r2SCAN+U run on orthorhombic CsCuCrF6 [Imma, No. 74] finished: E_f = -2.71 eV atom⁻¹
r2SCAN+rVV10 run on K2AtF [P4/nmm] finished: E_f = -2.23 eV atom⁻¹
r2SCAN meta-GGA run on tetragonal Ni5Zn2Sn [I4/mmm, No. 139] finished: E_f = -0.17 eV atom⁻¹
r2SCAN+rVV10 run on rhombohedral La2GeS [R-3m, No. 166] finished: E_f = -1.72 eV atom⁻¹